{"compound": "RbAg2AuS2", "space_group": "C2/m", "system": "-1.6% (010) biaxial strain", "method": "DFT (r2SCAN)", "volume [Å³/atom]": 27.8}
{"compound": "Mg6CuZn", "space_group": "I4/mmm", "method": "DFT (r2SCAN)", "volume [Å³/atom]": 19.4}